Simulation summary

| compound | space group | system | functional | electronic DOS in a window of about ±0.4 eV centered on the Fermi energy [states/eV per atom] |
|---|---|---|---|---|
| Hf8C3N2 | C2/m | S substituting for C (site 2 of 2), 1 in 6 | PBEsol | 0.429 |